Relaxed structures from a DFT study of these cases:
- an O vacancy with added H and F near the interface of amorphous SiO2 on amorphous InGaZnO4
- an O vacancy near the interface of amorphous SiO2 on amorphous InGaZnO4

They can include metastable forms and reference structures, such as a clean host or a free molecule. Learned potentials proposed many of the starting structures, and made any amorphous part.

A periodic cell (FGa20HIn20O149Si35Zn20, charge +2), relaxed in r2SCAN:
246
Lattice="11 0 0 0 11 0 0 0 26.3236" pbc="T T T"
Si 9.322 10.114 0.109
O 7.627 9.976 0.209
O 4.675 10.26 0.225
O 6.706 1.894 0.395
O 9.768 0.567 0.522
Zn 0.457 5.765 0.541
O 1.544 7.458 0.52
Zn 8.818 2.16 0.58
O 4.638 3.756 0.577
Ga 6.271 0.162 0.728
O 2.112 2.522 0.727
O 2.002 10.416 0.823
In 5.402 5.798 0.897
O 9.554 6.002 0.967
O 10.026 9.044 1.145
O 6.643 7.468 1.153
In 8.657 7.578 1.825
Zn 2.993 3.886 1.943
Ga 0.891 8.76 1.852
In 1.811 1.035 2.184
O 9.049 3.231 2.169
O 1.043 4.744 2.21
Zn 4.524 9.455 2.513
O 6.038 10.852 2.508
O 4.285 5.448 2.666
O 2.645 8.49 2.803
Ga 10.657 3.644 2.884
O 10.921 7.509 3.097
O 5.997 2.881 3.171
O 0.674 10.282 3.164
O 3.459 10.968 3.296
O 3.142 2.567 3.424
O 0.473 2.09 3.453
Zn 7.852 2.541 3.457
O 8.16 8.59 3.586
Zn 3.615 7.035 3.686
Ga 5.518 4.538 3.765
Zn 0.774 5.931 3.844
Zn 7.41 10.34 3.808
O 6.991 5.662 3.898
In 5.003 1.236 3.964
Ga 2.221 9.862 4.126
O 8.546 0.872 4.234
O 5.058 8.337 4.152
O 10.256 4.598 4.508
Zn 6.737 7.495 4.583
In 10.616 0.581 4.671
In 9.903 8.181 4.782
O 2.376 6.167 4.935
Ga 2.483 2.207 5.114
O 6.216 10.961 5.299
O 1.714 0.544 5.412
O 4.736 4.617 5.435
In 8.299 5.084 5.442
O 7.267 3.226 5.589
O 2.599 9.013 5.681
O 10.4 9.835 5.828
O 4.209 1.899 5.876
O 8.344 7.21 5.915
Zn 5.049 9.386 5.896
O 0.136 6.98 6.122
O 1.788 3.555 6.242
Zn 10.777 3.619 6.232
Ga 3.101 4.938 6.245
In 7.881 1.286 6.311
O 10.05 1.819 6.33
Ga 1.904 7.486 6.434
Ga 5.612 3.518 6.694
O 6.025 7.949 6.899
O 9.4 4.799 7.258
In 2.016 10.468 7.251
O 3.137 6.41 7.398
F 8.031 10.213 7.377
O 4.223 10.149 7.526
Ga 4.475 0.977 7.592
O 6.106 1.829 7.585
Ga 10.217 6.464 7.648
Ga 7.67 8.312 7.554
O 6.513 4.944 7.657
Zn 10.38 9.441 7.722
O 3.935 3.887 7.856
Zn 5.175 6.566 7.98
O 1.458 8.532 8.093
O 2.737 1.243 8.196
Zn 10.317 1.567 8.334
O 9.312 7.945 8.335
O 8.435 2.199 8.408
Ga 2.337 2.999 8.439
O 0.315 10.921 8.471
Ga 7.915 4.058 8.605
O 0.506 3.124 8.776
O 0.541 5.917 8.807
Ga 6.775 1.513 9.403
In 2.306 6.967 9.427
O 4.345 7.638 9.463
O 6.974 8.818 9.534
O 5.049 0.672 9.662
In 4.749 9.605 9.676
Zn 4.796 4.07 9.778
Ga 10.797 4.505 9.778
O 6.599 3.345 9.911
O 8.974 4.908 9.901
H 6.789 7.896 9.94
Zn 0.976 9.72 10.103
O 3.111 3.027 10.22
O 3.596 5.541 10.562
O 6.473 6.459 10.568
O 7.683 0.652 10.747
O 2.86 10.129 10.706
In 8.421 9.638 10.944
O 10.34 10.384 10.875
In 3.172 1.131 10.993
O 1.41 8.004 11.079
Ga 8.031 5.841 11.29
O 9.794 2.539 11.412
O 0.587 4.941 11.377
Ga 4.847 6.716 11.385
Zn 2.436 4.276 11.549
O 9.086 7.302 11.683
Ga 10.61 0.928 11.891
In 7.768 2.578 11.851
O 1.31 1.619 11.983
O 4.776 8.523 12.022
O 5.739 2.429 12.301
In 0.197 6.906 12.394
O 7.64 4.582 12.568
Zn 10.598 3.841 12.675
In 2.744 8.937 12.773
O 7.618 9.469 12.835
O 3.636 1.063 13.057
O 4.618 5.709 13.087
O 9.932 0.045 13.429
O 2.242 6.855 13.373
Si 5.145 1.499 13.523
O 2.507 4.16 13.468
Ga 5.783 9.179 13.534
Zn 8.566 7.896 13.58
O 5.971 0.103 13.682
O 10.244 5.508 13.657
O 10.462 8.394 13.73
O 1.394 10.19 13.735
Zn 7.934 0.152 13.91
In 6.013 4.202 13.92
Si 3.163 5.615 13.916
In 1.947 2.023 14.014
O 8.237 2.083 14.021
O 10.874 2.65 14.148
Si 10.87 9.897 14.168
O 6.673 7.734 14.376
O 4.104 9.188 14.518
O 5.131 2.523 14.746
Si 9.482 2.546 14.995
Si 9.779 5.463 15.212
O 8.676 6.662 15.419
O 9.104 4.032 15.528
O 6.394 5.294 15.546
O 3.459 5.649 15.496
Si 7.02 6.735 15.63
O 10.409 10.047 15.726
O 2.133 2.03 15.982
O 0.069 5.689 16.132
Si 4.067 9.674 16.093
O 9.733 1.556 16.237
O 5.403 10.562 16.278
O 7.913 10.772 16.418
O 2.758 10.522 16.479
Si 9.522 0.013 16.673
O 4.41 3.719 17.048
Si 3.617 5.104 17.029
O 6.653 7.43 17.032
Si 2.481 0.997 17.145
O 4.21 8.442 17.112
Si 6.527 0.169 17.245
O 6.32 1.766 17.391
O 2.114 4.952 17.631
Si 0.601 5.518 17.642
Si 4.973 2.515 17.945
Si 5.269 7.495 17.886
O 3.798 1.402 18.017
O 4.492 6.09 17.976
O 1.257 0.914 18.194
O 9.906 10.763 18.206
O 0.579 7.006 18.284
O 10.602 4.552 18.479
O 6.505 10.51 18.723
Si 10.92 0.718 19.055
O 10.077 2.081 19.276
O 5.751 8.067 19.331
O 5.365 3.099 19.411
O 2.61 8.095 19.615
Si 1.152 7.393 19.732
Si 10.35 3.588 19.754
Si 5.878 9.595 19.901
O 4.348 9.962 20.309
O 3.133 4.06 20.399
O 0.293 0.061 20.47
O 0.169 8.426 20.494
O 1.313 6.042 20.595
O 0.668 3.516 20.675
Si 4.708 3.871 20.653
O 9.121 4.134 20.688
O 5.294 5.371 20.878
Si 3.34 8.831 20.867
Si 1.78 4.585 21.082
Si 0.621 9.746 21.332
O 6.712 9.755 21.271
O 2.191 9.593 21.714
O 4.064 7.671 21.762
O 4.934 3.024 22.014
Si 5.026 6.413 22.084
Si 8.821 3.971 22.266
O 7.519 3.064 22.526
O 6.484 6.978 22.462
O 1.942 4.689 22.683
O 10.832 9.844 22.72
O 6.061 0.848 22.844
Si 6.737 10.38 22.782
O 8.911 8.056 22.866
Si 6.089 2.444 22.974
O 10.151 3.402 22.988
O 8.559 5.412 23.044
O 8.318 10.621 23.098
Si 7.873 6.89 23.232
O 4.386 5.564 23.345
Si 9.436 9.506 23.404
Si 2.935 5.04 23.888
O 6.057 9.43 23.889
O 5.751 2.884 24.507
Si 10.57 3.399 24.553
O 2.362 6.317 24.732
O 0.737 2.308 24.801
O 2.969 3.678 24.795
O 7.604 6.931 24.849
O 9.697 9.487 24.994
O 2.816 9.075 25.102
O 2.997 0.905 25.185
O 10.913 4.884 25.163
O 9.13 3.137 25.304
Si 2.236 2.358 25.427
In 8.711 5.236 25.594
In 6.205 8.431 25.627
Si 2.744 7.551 25.706
Si 3.102 10.452 25.94
Si 5.932 3.211 26.073
O 4.304 7.282 26.191
O 6.876 4.542 26.303

A periodic cell (FGa20HIn20O149Si35Zn20, charge +2), relaxed in r2SCAN:
246
Lattice="11 0 0 0 11 0 0 0 26.3236" pbc="T T T"
O 6.883 4.535 0.003
Si 9.331 10.079 0.12
O 4.726 10.267 0.129
O 7.636 9.958 0.209
O 6.736 1.881 0.424
O 9.794 0.533 0.515
Zn 8.871 2.132 0.509
O 1.545 7.455 0.512
O 4.651 3.726 0.584
Zn 0.435 5.773 0.567
Ga 6.283 0.142 0.734
O 2.13 2.493 0.726
O 2.066 10.394 0.825
In 5.389 5.787 0.901
O 9.527 6.022 0.969
O 6.577 7.496 1.159
O 10.009 9.017 1.178
In 8.579 7.577 1.817
Zn 3.01 3.856 1.943
Ga 0.914 8.711 1.865
O 9.112 3.227 2.098
In 1.872 0.988 2.182
O 1.073 4.715 2.192
O 6.052 10.804 2.516
Zn 4.607 9.379 2.63
O 4.294 5.404 2.675
O 2.731 8.444 2.813
Ga 10.722 3.579 2.853
O 0.002 7.458 3.076
O 6.021 2.834 3.188
O 0.71 10.213 3.168
Zn 7.864 2.434 3.252
O 3.499 10.925 3.333
O 0.493 2.008 3.41
O 3.154 2.53 3.432
O 8.146 8.543 3.619
Zn 3.68 6.99 3.728
Ga 5.539 4.502 3.772
Zn 7.442 10.305 3.83
O 6.996 5.628 3.855
Zn 0.822 5.882 3.855
In 5.023 1.206 4.004
Ga 2.254 9.808 4.125
O 8.548 0.882 4.184
O 5.134 8.261 4.261
O 10.367 4.487 4.501
In 10.61 0.557 4.664
In 9.941 8.144 4.72
Zn 6.838 7.412 4.77
O 2.413 6.132 4.951
Ga 2.483 2.159 5.119
In 8.409 4.925 5.268
O 6.267 10.95 5.323
O 1.681 0.512 5.429
O 4.743 4.577 5.441
O 7.231 3.235 5.659
O 2.637 9.003 5.698
O 8.579 6.927 5.815
O 10.236 9.835 5.793
O 4.179 1.816 5.892
Zn 5.099 9.38 5.936
O 0.189 7.01 6.077
In 7.871 1.306 6.297
O 10.023 1.786 6.338
O 1.801 3.515 6.252
Zn 10.799 3.575 6.336
Ga 3.112 4.91 6.259
Ga 1.929 7.476 6.44
Ga 5.632 3.557 6.748
O 6.216 7.976 6.91
O 9.363 4.73 7.267
In 2.053 10.463 7.265
O 3.172 6.411 7.405
Ga 10.015 6.512 7.438
Ga 4.481 0.971 7.632
O 6.087 1.858 7.614
O 4.272 10.132 7.568
F 7.988 10.439 7.579
Zn 10.397 9.447 7.669
O 3.904 3.867 7.848
O 6.421 4.975 7.784
Zn 5.185 6.628 7.947
Ga 7.537 8.616 7.974
O 1.48 8.558 8.084
O 2.733 1.222 8.24
O 9.245 8.02 8.269
Zn 10.277 1.554 8.364
O 8.418 2.223 8.45
Ga 2.304 2.984 8.415
O 0.309 10.92 8.465
Ga 7.904 4.081 8.607
O 0.472 3.17 8.726
O 0.429 6.036 8.679
Ga 6.77 1.546 9.424
In 2.262 6.975 9.394
O 4.358 7.637 9.486
O 5.03 0.705 9.697
Zn 4.768 4.062 9.738
Ga 10.775 4.627 9.664
O 6.913 8.96 9.692
In 4.767 9.618 9.771
O 8.942 4.946 9.916
O 6.58 3.374 9.952
Zn 0.941 9.739 10.097
O 3.071 3.047 10.203
H 6.665 7.425 10.325
O 3.564 5.547 10.553
O 6.482 6.529 10.732
O 2.836 10.143 10.739
O 7.637 0.72 10.82
O 10.316 10.424 10.889
In 3.142 1.154 10.974
In 8.377 9.738 11.019
O 1.397 8.021 11.061
O 0.56 4.991 11.299
O 9.76 2.556 11.44
Ga 8.112 5.821 11.37
Ga 4.725 6.74 11.425
Zn 2.387 4.277 11.53
O 9.087 7.318 11.726
Ga 10.585 0.961 11.915
In 7.739 2.604 11.89
O 1.285 1.659 11.981
O 4.747 8.545 12.039
O 5.703 2.49 12.363
In 0.194 6.933 12.386
Zn 10.636 3.851 12.631
O 7.595 4.604 12.606
In 2.712 8.999 12.778
O 7.613 9.489 12.919
O 3.603 1.065 13.043
O 4.576 5.716 13.089
O 9.901 0.067 13.449
O 2.227 6.891 13.368
Si 5.097 1.508 13.541
O 2.447 4.187 13.456
O 10.259 5.508 13.642
Zn 8.569 7.917 13.617
Ga 5.763 9.191 13.562
O 5.938 0.122 13.674
O 10.476 8.419 13.74
O 1.373 10.254 13.752
In 5.948 4.187 13.946
Si 3.117 5.63 13.916
Zn 7.896 0.177 14.003
In 1.922 2.016 14.021
O 8.206 2.106 14.057
O 10.857 2.669 14.136
Si 10.853 9.929 14.18
O 6.617 7.712 14.37
O 4.075 9.21 14.524
O 5.046 2.509 14.784
Si 9.475 2.571 14.998
Si 9.78 5.48 15.194
O 8.655 6.67 15.375
O 9.11 4.056 15.536
O 3.434 5.648 15.493
O 6.383 5.275 15.556
Si 6.994 6.724 15.617
O 10.399 10.065 15.742
O 2.094 2.034 15.993
O 0.053 5.735 16.129
Si 4.051 9.69 16.102
O 9.736 1.582 16.242
O 5.394 10.575 16.268
O 7.901 10.809 16.389
O 2.743 10.533 16.495
Si 9.514 0.041 16.677
Si 3.594 5.115 17.032
O 6.646 7.42 17.024
O 4.391 3.733 17.064
O 4.212 8.457 17.113
Si 6.515 0.186 17.236
Si 2.456 1.007 17.159
O 6.301 1.78 17.387
O 2.091 4.961 17.629
Si 0.581 5.541 17.64
Si 5.266 7.501 17.884
O 3.778 1.415 18.023
Si 4.956 2.525 17.952
O 4.47 6.107 17.971
O 1.237 0.913 18.213
O 9.871 10.787 18.213
O 0.577 7.022 18.293
O 10.576 4.573 18.467
O 6.512 10.512 18.705
Si 10.894 0.731 19.07
O 10.057 2.099 19.279
O 5.759 8.073 19.324
O 5.365 3.095 19.418
O 2.617 8.12 19.61
Si 10.333 3.611 19.746
Si 1.168 7.403 19.735
Si 5.895 9.601 19.894
O 4.369 9.974 20.311
O 3.13 4.024 20.409
O 0.254 0.064 20.484
O 0.181 8.425 20.506
O 1.352 6.048 20.588
O 0.658 3.535 20.653
Si 4.709 3.865 20.664
O 9.113 4.163 20.687
O 5.268 5.377 20.867
Si 3.347 8.852 20.865
Si 1.784 4.581 21.078
Si 0.62 9.752 21.34
O 6.747 9.768 21.25
O 2.198 9.626 21.7
O 4.061 7.686 21.759
O 4.957 3.031 22.028
Si 5.015 6.419 22.077
Si 8.826 3.985 22.268
O 6.481 6.968 22.446
O 7.541 3.054 22.526
O 1.935 4.674 22.681
O 10.844 9.826 22.736
O 6.082 0.842 22.839
Si 6.759 10.375 22.771
O 8.907 8.046 22.874
Si 6.112 2.438 22.981
O 10.175 3.434 22.971
O 8.545 5.412 23.063
O 8.336 10.612 23.112
Si 7.855 6.893 23.242
O 4.374 5.569 23.337
Si 9.446 9.488 23.419
O 6.072 9.403 23.849
Si 2.926 5.039 23.884
O 5.786 2.865 24.522
Si 10.579 3.42 24.54
O 2.339 6.319 24.71
O 0.739 2.325 24.802
O 2.974 3.682 24.8
O 7.571 6.932 24.856
O 9.712 9.449 25.008
O 2.825 9.067 25.083
O 2.99 0.899 25.159
O 10.903 4.896 25.177
O 9.124 3.142 25.26
Si 2.242 2.353 25.424
In 8.704 5.241 25.593
In 6.157 8.445 25.615
Si 2.737 7.545 25.689
Si 3.133 10.447 25.913
Si 5.954 3.195 26.09
O 4.292 7.252 26.164

A periodic cell (FGa20HIn20O149Si35Zn20, charge +2), relaxed in HSE06:
246
Lattice="11 0 0 0 11 0 0 0 26.3236" pbc="T T T"
O 6.883 4.545 -0.002
Si 9.332 10.072 0.087
O 4.738 10.294 0.078
O 7.639 9.957 0.203
O 9.8 0.529 0.437
O 6.736 1.888 0.426
Zn 8.887 2.129 0.459
O 1.558 7.473 0.515
O 4.662 3.737 0.575
Zn 0.429 5.796 0.555
Ga 6.28 0.144 0.715
O 2.139 2.489 0.714
O 2.106 10.415 0.825
In 5.386 5.79 0.891
O 9.521 6.047 0.959
O 6.599 7.477 1.112
O 10.017 9.032 1.159
In 8.582 7.611 1.78
Zn 3.01 3.851 1.935
Ga 0.923 8.721 1.872
O 9.128 3.208 2.062
In 1.884 0.994 2.177
O 1.062 4.717 2.18
O 6.04 10.806 2.497
O 4.306 5.41 2.67
Zn 4.595 9.394 2.656
Ga 10.72 3.573 2.837
O 2.735 8.457 2.825
O 0.014 7.477 3.084
O 0.722 10.23 3.145
Zn 7.861 2.435 3.201
O 6.017 2.828 3.217
O 0.484 2 3.384
O 3.141 2.523 3.422
O 3.496 10.934 3.358
O 8.154 8.558 3.58
Zn 3.671 6.994 3.736
Ga 5.528 4.497 3.78
Zn 0.818 5.881 3.838
Zn 7.448 10.325 3.805
O 6.989 5.604 3.852
In 5.02 1.204 4.006
Ga 2.24 9.819 4.131
O 8.547 0.903 4.171
O 5.136 8.263 4.27
O 10.346 4.486 4.478
In 10.604 0.567 4.647
Zn 6.846 7.409 4.71
In 9.928 8.133 4.71
O 2.4 6.138 4.958
Ga 2.478 2.153 5.113
In 8.407 4.94 5.263
O 6.28 10.969 5.311
O 1.661 0.515 5.425
O 4.726 4.569 5.446
O 7.232 3.265 5.687
O 2.595 9.009 5.701
O 10.23 9.836 5.744
O 8.553 6.938 5.769
O 4.167 1.802 5.874
Zn 5.141 9.39 5.945
O 0.174 7.026 6.093
O 1.791 3.518 6.215
In 7.864 1.334 6.277
O 10.01 1.791 6.32
Zn 10.794 3.579 6.305
Ga 3.094 4.905 6.261
Ga 1.918 7.478 6.449
Ga 5.63 3.575 6.756
O 6.215 7.991 6.943
O 9.362 4.752 7.256
In 2.04 10.462 7.26
O 3.158 6.407 7.408
Ga 10.035 6.511 7.463
Ga 4.466 0.977 7.611
O 6.064 1.87 7.606
Zn 10.371 9.465 7.622
O 4.264 10.14 7.555
F 7.998 10.434 7.557
O 3.875 3.859 7.848
O 6.398 4.974 7.811
Zn 5.17 6.647 7.943
Ga 7.537 8.625 7.992
O 1.495 8.562 8.099
O 2.723 1.217 8.214
O 9.243 8.022 8.244
Zn 10.275 1.561 8.342
O 8.402 2.229 8.424
Ga 2.305 2.966 8.444
O 0.294 10.91 8.448
Ga 7.899 4.078 8.6
O 0.478 3.173 8.729
O 0.434 6.038 8.7
Ga 6.748 1.563 9.413
In 2.266 6.986 9.402
O 4.354 7.648 9.499
O 5.024 0.698 9.69
Zn 4.764 4.058 9.727
Ga 10.783 4.623 9.672
O 6.92 8.981 9.704
In 4.75 9.627 9.742
O 8.947 4.925 9.909
O 6.579 3.375 9.95
Zn 0.938 9.728 10.102
O 3.077 3.02 10.22
H 6.678 7.442 10.354
O 3.576 5.55 10.549
O 2.845 10.145 10.745
O 7.635 0.75 10.794
O 6.494 6.548 10.75
O 10.312 10.432 10.895
In 3.16 1.141 11.019
In 8.362 9.8 11.015
O 1.406 8.005 11.078
O 0.567 4.973 11.306
Ga 8.118 5.801 11.362
Ga 4.732 6.738 11.43
O 9.775 2.529 11.47
Zn 2.401 4.284 11.528
O 9.114 7.264 11.745
In 7.758 2.591 11.895
Ga 10.61 0.944 11.953
O 1.309 1.633 12.021
O 4.739 8.525 12.066
O 5.735 2.473 12.369
In 0.199 6.915 12.399
Zn 10.645 3.834 12.646
O 7.6 4.583 12.592
In 2.722 8.963 12.796
O 7.616 9.489 12.897
O 3.629 1.092 13.072
O 4.588 5.7 13.089
O 2.243 6.869 13.374
O 9.924 0.036 13.469
O 2.472 4.178 13.458
Si 5.132 1.51 13.555
Zn 8.576 7.911 13.598
Ga 5.774 9.185 13.568
O 5.955 0.116 13.691
O 10.288 5.486 13.661
O 10.48 8.394 13.752
O 1.387 10.195 13.764
In 5.975 4.191 13.942
Si 3.138 5.617 13.922
Zn 7.913 0.161 14.034
In 1.953 2.045 14.042
O 8.245 2.088 14.058
O 10.884 2.653 14.153
Si 10.869 9.895 14.198
O 6.662 7.737 14.399
O 4.098 9.208 14.538
O 5.103 2.519 14.786
Si 9.502 2.551 15.007
Si 9.801 5.46 15.207
O 8.68 6.647 15.384
O 9.137 4.034 15.547
O 6.399 5.288 15.537
O 3.451 5.631 15.496
Si 7.029 6.723 15.627
O 10.407 10.037 15.756
O 2.12 1.997 16.004
O 0.071 5.723 16.141
Si 4.08 9.68 16.113
O 9.761 1.558 16.245
O 5.413 10.576 16.285
O 7.918 10.81 16.405
O 2.771 10.508 16.522
Si 9.533 0.024 16.687
Si 3.614 5.112 17.037
O 6.687 7.397 17.044
O 4.398 3.724 17.077
O 4.257 8.442 17.11
Si 2.479 0.982 17.174
Si 6.532 0.185 17.252
O 6.312 1.775 17.41
O 2.112 4.973 17.634
Si 0.599 5.537 17.648
Si 5.302 7.487 17.888
O 3.793 1.406 18.036
Si 4.964 2.518 17.966
O 4.498 6.099 17.966
O 1.261 0.884 18.226
O 9.893 10.773 18.221
O 0.58 7.017 18.3
O 10.601 4.562 18.469
O 6.531 10.506 18.713
Si 10.916 0.714 19.075
O 10.091 2.087 19.273
O 5.783 8.067 19.325
O 5.362 3.09 19.43
O 2.618 8.123 19.605
Si 10.347 3.599 19.741
Si 1.176 7.399 19.738
Si 5.909 9.594 19.894
O 4.382 9.961 20.303
O 3.13 4.003 20.443
O 0.263 0.051 20.492
O 0.194 8.416 20.515
O 1.375 6.045 20.582
O 0.659 3.54 20.664
Si 4.71 3.852 20.678
O 9.111 4.135 20.663
O 5.262 5.365 20.871
Si 3.355 8.848 20.856
Si 1.785 4.58 21.09
O 6.755 9.771 21.248
Si 0.634 9.742 21.344
O 4.063 7.68 21.746
O 2.212 9.624 21.696
O 4.975 3.019 22.036
Si 5.01 6.414 22.07
Si 8.829 3.979 22.245
O 6.473 6.963 22.439
O 7.555 3.043 22.52
O 1.921 4.695 22.691
O 10.861 9.805 22.742
O 8.905 8.04 22.835
Si 6.781 10.374 22.765
O 6.103 0.837 22.851
Si 6.131 2.431 22.984
O 10.18 3.445 22.954
O 8.545 5.413 23.009
O 8.359 10.606 23.089
Si 7.861 6.883 23.207
O 4.362 5.575 23.329
Si 9.452 9.469 23.397
O 6.106 9.399 23.843
Si 2.92 5.05 23.887
O 5.806 2.863 24.522
Si 10.576 3.454 24.52
O 2.348 6.328 24.724
O 0.731 2.361 24.801
O 2.971 3.692 24.795
O 7.589 6.92 24.821
O 9.688 9.405 24.988
O 2.971 0.908 25.132
O 2.826 9.077 25.08
O 9.124 3.18 25.238
O 10.887 4.928 25.158
Si 2.235 2.362 25.412
In 8.7 5.257 25.596
In 6.176 8.434 25.591
Si 2.746 7.561 25.691
Si 3.143 10.464 25.894
Si 5.964 3.202 26.086
O 4.301 7.264 26.161
